## gas-phase reaction SiMe2(OMe)2 + H2O → SiMe(OH)(OMe)2 + CH4
transition-state theory on ωB97M-V//PBE0-D3(BJ) results
remark: not checked against measurements; the barrier from the reactants' complex may be much higher
log10 k_eff (s⁻¹) per molecule at 100 Pa co-reactant pressure and 200 °C: -17.7
log10 k_eff (s⁻¹) per molecule at 100 Pa co-reactant pressure and 300 °C: -14.3
log10 k_eff (s⁻¹) per molecule at 100 Pa co-reactant pressure and 400 °C: -11.9

## gas-phase reaction Rh(allyl)(chd) + NH3 → Rh(NH2)(chd) + propene, chd: 1,3-cyclohexadiene
transition-state theory on ωB97M-V//PBE0-D3(BJ) results
remark: not checked against measurements; the barrier from the reactants' complex may be much higher
log10 k_eff (s⁻¹) per molecule at 100 Pa co-reactant pressure and 200 °C: -7.3
log10 k_eff (s⁻¹) per molecule at 100 Pa co-reactant pressure and 300 °C: -5.6
log10 k_eff (s⁻¹) per molecule at 100 Pa co-reactant pressure and 400 °C: -4.3

## gas-phase reaction VCp2 + NH3 → VCp(NH2) + CpH
transition-state theory on r2SCAN-D4//PBE0-D3(BJ) results
remark: not checked against measurements; the saddle lies below the separated products; the barrier from the reactants' complex may be much higher
log10 k_eff (s⁻¹) per molecule at 100 Pa co-reactant pressure and 200 °C: -11.2
log10 k_eff (s⁻¹) per molecule at 100 Pa co-reactant pressure and 300 °C: -8.5
log10 k_eff (s⁻¹) per molecule at 100 Pa co-reactant pressure and 400 °C: -6.7

## the gas-phase reaction BMe3 + H2S → BMe2(SH) + CH4
transition-state theory on CCSD(T)//PBE0-D3(BJ) results
remark: not checked against measurements; the barrier from the reactants' complex may be much higher
log10 k_eff (s⁻¹) per molecule at 100 Pa co-reactant pressure and 200 °C: -8.8
log10 k_eff (s⁻¹) per molecule at 100 Pa co-reactant pressure and 300 °C: -6.8
log10 k_eff (s⁻¹) per molecule at 100 Pa co-reactant pressure and 400 °C: -5.4